First-principles data

formula; system; functional; remark; E_CBM - E(0/−) [eV]; E(0/−) - E_VBM [eV]
amorphous InGaZnO4 (quenching rate = 3 K/ps) with one O atom replaced by N; at an O site originally bonded to Ga at 1.85 Å, Zn at 1.97 Å, Zn at 2.14 Å, In at 2.21 Å; HISS; "a learned potential made the glass; not checked against measurements, and a related check on crystals missed; a single hole may be bound too weakly; one site in one model"; 1.27; 2.19